First-principles data

Compound & Symmetry & Method & Result \\
\hline
VCuSn2 & P4/nmm & r2SCAN & size of the spin moment per vanadium atom with spin-orbit interaction included 2.44 Bohr magnetons \\
Np2Tc3Ge4 & P2_1/c & r2SCAN & size of the spin moment per neptunium atom with spin-orbit interaction included 3.30 Bohr magnetons; total spin mag. moment incl. SO coupling 6.33 μB per formula unit \\
C15H17FeI2N2O3 & P-1 & r²SCAN+rVV10 & size of the spin moment per iron atom with spin-orbit interaction included 3.77 Bohr magnetons \\
Mn2RhI6 & C2/m & r²SCAN+U+rVV10 & size of the spin moment per manganese atom with spin-orbit interaction included 4.58 Bohr magnetons; size of the spin moment per rhodium atom with spin-orbit interaction included 0.68 Bohr magnetons \\